Simulation summary

* the (-101) twin boundary in monoclinic HfO2: DFT-r2SCAN minimum Hf-Hf distance 3.29 Å, shortest Hf–O separation 2.04 Å, minimum O-O distance 2.50 Å
* Zr<sub>2</sub>Rh (I4/mcm, No. 140), cell and coordinates from the r²SCAN meta-GGA: PBEsol + Boltzmann transport with a constant relaxation time (remark: the same calculation in r2SCAN missed its lab check on Hall coefficients for a constant mean free path; the lattice has imaginary phonons at 295 K in one or more functionals) ordinary R<sub>H</sub> (B ∥ a, B → 0, 295 K) 1.48 ×10⁻¹⁰ m³/C, ordinary Hall resistivity per unit field ρ<sub>H</sub>/B at 295 K for weak B along c (negative for electron-like conduction) -3.81 ×10⁻¹⁰ m³/C, ordinary ⟨R<sub>H</sub>⟩ (295 K, B → 0, orientation average) -0.282 ×10⁻¹⁰ m³/C
* isolated Mo adatom on TiN(111) with O adsorbed at full coverage on the would-be N sites of the next layer, no reaction with the surface: RPBE (remark: the same calculation in r2SCAN+rVV10 missed its lab check; an idealized termination) adsorption energy relative to the isolated gas-phase atom (positive = exothermic) 2.51 eV
* the gas-phase reaction AuMe(C2H4) → AuMe + C2H4: r²SCAN-D4//PBE0-D3(BJ) (remark: this method missed its lab check) bond dissociation enthalpy, ΔH_298 122.3 kJ mol⁻¹
* gas-phase reaction Ga(GeH3)Cl2 → GaCl2 + GeH3: a collision-limit estimate on PBE0-D3(BJ) (remark: not checked against measurements) upper-bound log10 k(p→∞) at 200 °C, with k in s⁻¹ -12.1, upper-bound log10 k(p→∞) at 300 °C, with k in s⁻¹ -6.9, upper-bound log10 k(p→∞) at 400 °C, with k in s⁻¹ -3.3
* vacancy of Pb paired with a vacancy of O at the head-to-tail 90° domain wall on (101) in tetragonal PbTiO3, charge 0, defect at (0, 0, 0) and (-0.5, 0, -0.5) of the non-polar parent's cell, one defect per 89 Å² of wall: PBEsol on r²SCAN+rVV10 geometries (remark: not checked against measurements; a lower bound) overall energy barrier for the domain wall to pass the defect, easier direction 0.272 eV, overall energy barrier for the domain wall to pass the defect, harder direction 0.276 eV, DW migration barrier, defect-free, same wall area 0.047 eV
* SiGe (F-43m), recoiling Si atom, bonded to 4 Ge, 144-atom cell at 0 K, kicked along [1 1 0.17], 28° from pointing at a bonded neighbour, on a line that passes 0.5 Å from the Si atom 3.9 Å ahead: r²SCAN molecular dynamics maximum PKA displacement at a recoil energy of 6.91 eV 1.71 Å, maximum PKA displacement at a recoil energy of 8.29 eV 2.22 Å, maximum PKA displacement at a recoil energy of 9.95 eV 2.48 Å, maximum PKA displacement at a recoil energy of 11.9 eV 2.70 Å, maximum PKA displacement at a recoil energy of 14.3 eV 2.97 Å, maximum PKA displacement at a recoil energy of 17.2 eV 3.43 Å
* Ru replacing Al at the Σ7 (321) symmetric tilt boundary about [-111] in CsCl-type RuAl, a single antisite in a boundary cell of area 1.00 nm²: RPBE (remark: not checked against measurements) energy of the solute at its most stable segregation site minus that on a substitutional site in bulk RuAl -0.52 eV
* amorphous Al2O3 with 7.2 OH per nm², MoO2Cl2 adsorbed on a full inhibitor layer of CF3C2H4SH (bound by CF3C2H4SH + OH* → C3H4SF3* + H2O; 2.7 per nm²), 1.11 nm² cell, gas at 10 Pa: transition-state theory on optB88-vdW//r²SCAN+rVV10 (remark: not checked against measurements; one patch of a glass that a learned potential made; the slab has a lower form; with estimated vibrations) log10 θ<sub>eq</sub> of the intact molecule at 400 °C, neglecting reactions -3.5
* 4H-SiC (P63mc), interstitial Rh, net spin 1 μB at charge +2 and 2 μB at charge +1: HISS + one-dimensional multiphonon theory with HSE06 coupling (remark: the spin is unsure; the carrier changes its orbital on the way; from an extrapolated curve; such values missed their lab check badly, and real capture can be far faster) hole capture cross-section σ<sub>p</sub> at 300 K via direct multiphonon emission, defect charge q = +1 before capture 2.3e-20 cm²
* MoSi<sub>2</sub> (I4/mmm, No. 139), unsupported (101) film with a thickness of 1.78 nm, made, slab of 18 atomic planes cleaved to leave Si 0.99 Å above the underlying Mo plane on each face, conduction along [010] at 300 K: RPBE on rescaled r²SCAN geometries (remark: not checked against measurements) width-normalized ballistic conductance 7.98 G₀/nm, ballistic conductance per unit cross-sectional area 0.345 ×10¹⁵ S/m², ballistic conductance per unit area relative to bulk 3.09, conductivity normalised by its bulk value at the same constant τ 2.10
* F segregated to the Σ11 (113)[1-10] symmetric tilt GB in face-centred cubic Rh, substitutional (Rh replaced), solute loading 8.35 atoms per nm²: DFT-r2SCAN (remark: the solute changed the boundary's structure) d<sub>min</sub>(F-Rh) 2.10 Å, Bader charge of the F solute -0.67 e, normal expansion relative to the clean grain boundary -0.27 Å